First-principles data

Compound  Space group  Theory  Shear modulus [GPa]  Young's modulus [GPa]
ScVTe2O8  P21/c  r2SCAN+rVV10  35  85
LiPtPb4  I4/mcm  r2SCAN  16  43
Cd2UO5  C2/c  r2SCAN  26  71
ZnAlSbTe  R3m  r2SCAN+rVV10  29  73